Formula & Symmetry & Case & Method & Remark & Result \\
\hline
the reactant complex of the gas-phase protolysis TaCl5 + (CH3)2NNH2 → Ta(CH3N(CH3)NH)Cl4 + HCl & - & singlet & PW6B95-D3(BJ)//ωB97X-D3(BJ) & not checked against measurements & enthalpy relative to the separated reactants at 298 K -110.6 kJ mol⁻¹ \\
Cu in place of one Si atom 4.1 Å below the Si-terminated NbSi2(10-12) surface & - & - & r²SCAN+rVV10 on rescaled rev-vdW-DF2 geometries & the same calculation in rev-vdW-DF2 missed its lab check on pure metals & substitution energy of Cu for Si relative to bulk Cu and bulk Si 1.60 eV \\
WSi2 & I4/mmm & free-standing 2.97 nm thick (101) film, 30 atomic layers, both faces Si-terminated and cut 0.99 Å above the next W layer & PBEsol on rescaled r²SCAN geometries & - & density of states at the Fermi level 0.263 states/(eV atom) \\
a-In-Zn-O (cation ratio In:Zn = 1:2) & - & O atom (bonded to 3 In and 2 Zn; 2.98 Å from the defect) at interstitial H (charge -1; as a hydroxyl; nearest metals Zn at 2.4 Å, Zn at 2.5 Å, In at 2.6 Å, In at 2.6 Å and In at 2.8 Å) & HSE06 on r²SCAN geometries & such values missed their lab check; a learned potential made the glass; it may ionize in a larger cell; metals trap two of the electrons, and in HSE06 such forms are almost never as stable as charge +1; includes a lasting rearrangement of the glass & oxygen-17 quadrupolar coupling C_Q -2.19 MHz \\